Simulation summary

aqueous species TiF(H$_2$O)$_5$³⁺, S = 0 state in an octahedral environment
functional: B3LYP-D4/C-PCM with 12 explicit outer waters
average titanium–fluorine bond length: 1.793 Å
mean Ti–O(aqua) distance: 1.983 Å
n$_{HB}$ donated to outer-shell waters: 10
number of hydrogen bonds accepted from outer-sphere water molecules: 0.00